{"formula": "Fd-3m C(110)/Fd-3m Ge(111) heterojunction, lattice match 3", "xc": "r2SCAN+rVV10 with HSE06 band edges", "valence offset (film less substrate) [eV]": -1.38, "conduction offset (film less substrate) [eV]": 3.26}
{"formula": "C2/c Nb2O5(100) on Cm ScAl3N4(010) [wurtzite (11-20)]", "xc": "r2SCAN+rVV10 with HSE06 band edges", "valence offset (film less substrate) [eV]": -0.706, "conduction offset (film less substrate) [eV]": -1.64}
{"formula": "P4/nmm LaOF(101)/R3m InSe(0001) heterojunction", "xc": "r2SCAN+rVV10 with HSE06 band edges", "valence offset (film less substrate) [eV]": -0.965, "conduction offset (film less substrate) [eV]": 4.31}
{"formula": "P63/m Si3N4(10-10) on P-421m BaTe3(100)", "xc": "r2SCAN+rVV10 with HSE06 band edges", "valence offset (film less substrate) [eV]": -1.83, "conduction offset (film less substrate) [eV]": 2.58}
{"formula": "F-43m InAs(100) on Pm-3m KMnF3(100)", "xc": "r2SCAN+rVV10 with HSE06 band edges", "valence offset (film less substrate) [eV]": 1.02, "conduction offset (film less substrate) [eV]": -3.77}
{"formula": "Fm-3m LiBr(100)/F-43m CuCl(100) heterojunction", "xc": "r2SCAN+rVV10 with HSE06 band edges", "valence offset (film less substrate) [eV]": -1.43, "conduction offset (film less substrate) [eV]": 2.34}
{"formula": "F-43m GaAs(100)/Fm-3m YN(100) heterojunction", "xc": "r2SCAN+rVV10 with HSE06 band edges", "valence offset (film less substrate) [eV]": 1.10, "conduction offset (film less substrate) [eV]": 1.34}
{"formula": "Fd-3m Ge(111)/R-3m GaGeTe(0001) heterojunction", "xc": "r2SCAN+rVV10 with HSE06 band edges", "valence offset (film less substrate) [eV]": 0.0917, "conduction offset (film less substrate) [eV]": -0.0413}
{"formula": "Pnma CaTiO3(010)/I4_1/amd TiO2(112) heterojunction", "xc": "r2SCAN+rVV10 with HSE06 band edges", "valence offset (film less substrate) [eV]": 0.125, "conduction offset (film less substrate) [eV]": 0.460}
{"formula": "Fm-3m SrF2(111) on P41212 SiO2(001)", "xc": "r2SCAN+rVV10 with HSE06 band edges", "valence offset (film less substrate) [eV]": -0.647, "conduction offset (film less substrate) [eV]": 0.869}
{"formula": "F-43m ZnTe(110)/Pnma BaCu2Se2(001) heterojunction", "xc": "r2SCAN+rVV10 with HSE06 band edges", "valence offset (film less substrate) [eV]": -0.265, "conduction offset (film less substrate) [eV]": 0.0789}
{"formula": "Fm-3m CaS(100)/Cmcm InPO4(010) heterojunction", "xc": "r2SCAN+rVV10 with HSE06 band edges", "valence offset (film less substrate) [eV]": 2.63, "conduction offset (film less substrate) [eV]": 1.50}